Simulation summary

Formula, System, Functional, Remark, Average polar displacement of Zr along a [Å], Average polar displacement of Zr along b [Å], Average Zr polar off-centering along c [Å]
perovskite SrZrO3 with 1 Sr for Zr and 1 O vacancy in 8 formula units, "lowest arrangement found, stress-free, space group P1, pseudocubic axes a ≤ b ≤ c", LDA, not checked against measurements; includes local shifts around the defects, 0.062, 0.018, 0.037